Computed values

We ran PBEsol on rescaled r2SCAN geometries on a freestanding 0.43-nm-thick (100)-oriented thin film of Mo3Si (Pm-3n, cubic) (3 atomic layers, both faces Mo/Si-terminated) (remark: not checked against measurements) and found that its E − E_bulk per atom (0 K, μ of excess atoms set to that of diamond-cubic Si) is 1.178 eV atom⁻¹ and its nominal-area surface energy γ (0 K, excess atoms at the chemical potential of bulk Si in the diamond structure) is 2.80 J/m2.
We ran RPBE on rescaled r2SCAN geometries on a freestanding 1.89-nm-thick (110)-oriented thin film of AlRh (Pm-3m, cubic) (9 atomic layers) (remark: not checked against measurements) and found that its excess energy with respect to bulk at 0 K is 0.143 eV atom⁻¹ and its (E − E_bulk)/A at 0 K (A the nominal surface area) is 1.60 J/m2.
When a freestanding 0.68-nm-thick (111)-oriented thin film of Pt (Fm-3m, cubic) (3 atomic layers) is calculated with r2SCAN on rescaled PBEsol geometries (remark: not checked against measurements), the excess energy with respect to bulk at 0 K is 0.486 eV atom⁻¹ and the (E − E_bulk)/A at 0 K (A the nominal surface area) is 1.74 J/m2.
When a free-standing [110] NW (diameter 1.26 nm) of MoSi2 (I4/mmm, tetragonal) (42 atoms per repeat, as Mo14Si28) is calculated with r2SCAN (remark: not checked against measurements; magnetic here, unlike the bulk, perhaps spuriously), the excess energy with respect to bulk at 0 K is 0.647 eV atom⁻¹ and the (E − E_bulk)/A at 0 K (A the nominal surface area) is 2.44 J/m2.
When a freestanding 1.87-nm-thick (111)-oriented thin film of AlCo (Pm-3m, cubic) (23 atomic layers, both faces Al-terminated) is calculated with r2SCAN on rescaled PBEsol geometries (remark: not checked against measurements), the formation energy per atom relative to the bulk compound at 0 K (chemical potential of excess atoms taken from aluminum metal) is 0.153 eV atom⁻¹ and the nominal-area surface energy γ (0 K, excess atoms at the chemical potential of bulk Al metal) is 2.05 J/m2.
We ran RPBE on rescaled r2SCAN geometries on a free-standing [100] NW (diameter 0.42 nm) of TiSi (Pnma, orthorhombic) (6 atoms per repeat, as Ti3Si3) (remark: not checked against measurements; partly reconstructed from the ideal cut) and found that its excess energy with respect to bulk at 0 K is 1.842 eV atom⁻¹ and its (E − E_bulk)/A at 0 K (A the nominal surface area) is 2.04 J/m2.
We ran RPBE on rescaled r2SCAN geometries on a freestanding 1.08-nm-thick (111)-oriented thin film of RhSi (P2_13, cubic) (16 atomic layers, unlike faces with the top one Rh-terminated and cut 0.81 Å above the next Si layer) (remark: not checked against measurements) and found that its excess energy with respect to bulk at 0 K is 0.250 eV atom⁻¹ and its (E − E_bulk)/A at 0 K (A the nominal surface area) is 1.65 J/m2.
We ran RPBE on rescaled r2SCAN geometries on a free-standing 1.23 nm diameter [2-1-10] nanowire of Os (P63/mmc) (23 atoms per repeat) (remark: not checked against measurements) and found that its excess energy with respect to bulk at 0 K is 0.945 eV atom⁻¹ and its (E − E_bulk)/A at 0 K (A the nominal surface area) is 3.25 J/m2.
We ran PBEsol on rescaled r2SCAN geometries on a free-standing 1.11 nm thick (0001) film of MoP (P-6m2) (7 atomic layers, both faces Mo-terminated) (remark: not checked against measurements) and found that its formation energy per atom relative to the bulk compound at 0 K (chemical potential of excess atoms taken from molybdenum metal) is 0.562 eV atom⁻¹ and its nominal-area surface energy γ (0 K, excess atoms at the chemical potential of bulk Mo metal) is 3.53 J/m2.
We ran RPBE on rescaled r2SCAN geometries on a freestanding 0.41-nm-thick (100)-oriented thin film of Au (Fm-3m, cubic) (2 atomic layers) (remark: not checked against measurements) and found that its excess energy with respect to bulk at 0 K is 0.387 eV atom⁻¹ and its (E − E_bulk)/A at 0 K (A the nominal surface area) is 0.70 J/m2.
We ran r2SCAN on a free-standing [100] NW (diameter 1.64 nm) of TaAs (I4_1md, tetragonal) (42 atoms per repeat, as Ta21As21) (remark: not checked against measurements; partly reconstructed from the ideal cut; magnetic here, unlike the bulk, perhaps spuriously) and found that its excess energy with respect to bulk at 0 K is 0.546 eV atom⁻¹ and its (E − E_bulk)/A at 0 K (A the nominal surface area) is 2.07 J/m2.
When a freestanding 1.95-nm-thick (100)-oriented thin film of AlIr (Pm-3m, cubic) (13 atomic layers, both faces Al-terminated) is calculated with r2SCAN (remark: not checked against measurements; the relaxation wasn't fully converged; magnetic here, unlike the bulk, perhaps spuriously), the formation energy per atom relative to the bulk compound at 0 K (chemical potential of excess atoms taken from aluminum metal) is 0.141 eV atom⁻¹ and the nominal-area surface energy γ (0 K, excess atoms at the chemical potential of bulk Al metal) is 1.63 J/m2.
When a free-standing 1.51 nm diameter [100] nanowire of Al (Fm-3m) (45 atoms per repeat) is calculated with PBEsol on rescaled r2SCAN geometries (remark: not checked against measurements), the excess energy with respect to bulk at 0 K is 0.319 eV atom⁻¹ and the (E − E_bulk)/A at 0 K (A the nominal surface area) is 1.20 J/m2.
We ran RPBE on rescaled PBEsol geometries on a free-standing 1.06 nm thick (10-10) film of Co (P63/mmc) (10 atomic layers, both faces Co-terminated and cut 0.71 Å above the next layer) (remark: not checked against measurements) and found that its excess energy with respect to bulk at 0 K is 0.255 eV atom⁻¹ and its (E − E_bulk)/A at 0 K (A the nominal surface area) is 2.00 J/m2.
When a freestanding 0.62-nm-thick (111)-oriented thin film of Cu (Fm-3m, cubic) (3 atomic layers) is calculated with RPBE on rescaled r2SCAN geometries (remark: not checked against measurements), the excess energy with respect to bulk at 0 K is 0.265 eV atom⁻¹ and the (E − E_bulk)/A at 0 K (A the nominal surface area) is 1.09 J/m2.
When a free-standing 0.82 nm diameter [100] nanowire of RuAl (Pm-3m) (12 atoms per repeat, as Al6Ru6) is calculated with PBEsol on rescaled r2SCAN geometries (remark: not checked against measurements), the excess energy with respect to bulk at 0 K is 1.142 eV atom⁻¹ and the (E − E_bulk)/A at 0 K (A the nominal surface area) is 2.86 J/m2.